DFT results

compound; case; functional; remark; result
rearranged form of amorphous HfO2 with F, then modified (added HF: 1.7 per nm²); recoil ejection of HfF5 from the surface, kick along the outward normal to the group HfF5 as a whole with ligands that it shared with its neighbours, which has 1 Hf-O and 4 F-Hf bonds to the surface and whose Hf lies 1.84 Å below the highest atom, 1.19 nm² cell at 0 K, one trajectory after a recoil of 10.25 eV, the departing fragment being the kicked atoms with any ligands that hung on them, less any that have broken away; r²SCAN molecular dynamics; "may be off, as the trajectory didn't conserve energy well; a learned potential made the glass"; "height gained by the departing fragment at t = 221.8 fs 3.51 angstrom; height gained by the departing fragment at t = 283.3 fs 4.00 angstrom; height gained by the departing fragment at t = 355.3 fs 4.50 angstrom"
amorphous SiO₂ bearing OH, reconstructed and then loaded with 4.1 HCl per square nanometre; recoil ejection of SiCl2 from the surface, kick along the outward normal to the group SiCl2 as a whole, which has 2 Si-O bonds to the surface and whose Si lies 2.29 Å below the highest atom, 1.45 nm² cell at 0 K, one trajectory after a recoil of 24.4 eV, the departing fragment being the kicked atoms with any ligands that hung on them, less any that have broken away; r²SCAN molecular dynamics; a learned potential made the glass; "height gained by the departing fragment at t = 7.84 fs 0.53 angstrom; height gained by the departing fragment at t = 15.82 fs 1.03 angstrom; height gained by the departing fragment at t = 25.54 fs 1.56 angstrom; height gained by the departing fragment at t = 35.95 fs 2.04 angstrom; height gained by the departing fragment at t = 47.95 fs 2.55 angstrom; height gained by the departing fragment at t = 61.45 fs 3.05 angstrom"
hydroxylated α-Al2O3(0001), with 15.3 bridging OH per nm², then modified (OH replaced by Cl: 15.3 per nm²); recoil ejection of Al2Cl5 from the surface, kick along the outward normal to the group Al2Cl5 as a whole, which has 2 Al-Cl bonds to the surface and whose Al lies 1.71 Å below the highest atom, 1.37 nm² cell at 0 K, one trajectory after a recoil of 3.395 eV, the departing fragment being the kicked atoms with any ligands that hung on them, less any that have broken away; r²SCAN molecular dynamics; -; "height gained by the departing fragment at t = 266.04 fs 3.51 angstrom; height gained by the departing fragment at t = 317.03 fs 4.02 angstrom; height gained by the departing fragment at t = 368.03 fs 4.50 angstrom; height gained by the departing fragment at t = 425.03 fs 5.00 angstrom; height gained by the departing fragment at t = 497.03 fs 5.52 angstrom; height gained by the departing fragment at t = 617.02 fs 6.00 angstrom"
fluorinated (001) surface of monoclinic ZrO₂ with 7.5 bridging F per nm²; recoil ejection of ZrF2 from the surface, kick along the outward normal to the group ZrF2 as a whole with ligands that it shared with its neighbours, which has 4 Zr-O and 2 F-Zr bonds to the surface and whose Zr lies 1.14 Å below the highest atom, 1.07 nm² cell at 0 K, one trajectory after a recoil of 13.88 eV, the departing fragment being the kicked atoms with any ligands that hung on them, less any that have broken away; r²SCAN molecular dynamics; -; "height gained by the departing fragment at t = 134.03 fs 3.54 angstrom; height gained by the departing fragment at t = 167.03 fs 4.03 angstrom; height gained by the departing fragment at t = 203.03 fs 4.50 angstrom; height gained by the departing fragment at t = 242.03 fs 5.02 angstrom"
bare a-InGaZnO₄ modified by 2:1 Br-for-O replacement (3.4/nm²); recoil ejection of InBr from the surface, kick along the outward normal to the group InBr as a whole, which has 3 In-O and 2 In-Br bonds to the surface and whose In lies 1.86 Å below the highest atom, 1.16 nm² cell at 0 K, one trajectory after a recoil of 8.879 eV, the departing fragment being the kicked atoms with any ligands that hung on them, less any that have broken away; r²SCAN molecular dynamics; a learned potential made the glass; "height gained by the departing fragment at t = 197.04 fs 3.51 angstrom; height gained by the departing fragment at t = 248.04 fs 4.01 angstrom; height gained by the departing fragment at t = 305.03 fs 4.51 angstrom; height gained by the departing fragment at t = 377.03 fs 5.02 angstrom; height gained by the departing fragment at t = 440.03 fs 5.51 angstrom"
Si(111) with singly terminated top-layer atoms (5.2 per nm² carrying Br instead of H, any others keeping H); recoil ejection of SiBr from the surface, kick along the outward normal to the group SiBr as a whole, which has 3 Si-Si bonds to the surface and whose Si lies 2.23 Å below the highest atom, 1.15 nm² cell at 0 K, one trajectory after a recoil of 16.42 eV, the departing fragment being the kicked atoms with any ligands that hung on them, less any that have broken away; r²SCAN molecular dynamics; -; "height gained by the departing fragment at t = 9.63 fs 0.52 angstrom; height gained by the departing fragment at t = 19.78 fs 1.03 angstrom; height gained by the departing fragment at t = 30.3 fs 1.53 angstrom; height gained by the departing fragment at t = 41.35 fs 2.00 angstrom; height gained by the departing fragment at t = 54.94 fs 2.55 angstrom; height gained by the departing fragment at t = 67.28 fs 3.02 angstrom"